Computed values

Calculations on diffusion of the pair of substitutional O and a vacancy on N sites along the Σ7 (21-30) twin boundary in WC-type TaN with DFT (PBEsol) (remark: not checked against measurements) yield a segregation energy referenced to the identical defect in bulk TaN (negative values favor segregation) of -4.18 eV.